Within r2SCAN+rVV10, a-SiLaAlO$_x$ (Si:La:Al = 60:24:16) (remark: a learned potential made the glass; this method failed its lab check; its conductivities tend to be low) is found to have a thermal conductivity at 300 K from Allen-Feldman theory of 0.728 W/mK and a thermal diffusivity (300 K) of 0.382 mm²/s. a-Sn-Ga-In-O (cation ratio Sn:Ga:In = 75:16:9) was studied in r2SCAN+rVV10 (remark: a learned potential made the glass; this method failed its lab check; its conductivities tend to be low), where its thermal conductivity at 300 K from Allen-Feldman theory equals 0.777 W/mK and its thermal diffusivity (300 K) equals 0.324 mm²/s.